Formula & Symmetry & Method & Remark & Result \\
\hline
Sc4AlInN6 & Cmmm & r²SCAN & doubtful & mean electronic relative permittivity 8.405 \\
Hf2GeSiO8 & I-4 & GGA-PBEsol & - & mean electronic relative permittivity 4.507; long-wavelength refractive index (mean over directions) 2.123; birefringence (extraordinary less ordinary index) -0.040 \\